Ba2CaO6 (C2/c, #15) by r2SCAN+rVV10 → EST(h⁺) 1.12 eV, ε_STH − ε_VBM 2.53 eV